Calculated properties

Compound & System & Functional & Remark & log10(θ) at adsorption-desorption equilibrium for the intact molecule, 250 °C, reactions ignored \\
\hline
OH-terminated amorphous SiO2 (4.1 OH nm⁻²) & Mo(CO)6 adsorbed on a full inhibitor layer of trimethoxy(phenyl)silane (bound by SiPh(OMe)3 + H* → SiC8H11O2* + CH4O; 2.1 per nm²), less one molecule per cell,, surface cell area 1.45 nm², p = 10 Pa & transition-state theory on ωB97M-V//r2SCAN+rVV10 & not checked against measurements; one patch of a glass that a learned potential made; the reference layer relaxed to a lower form; the slab has a lower form; with estimated vibrations & -6.0 \\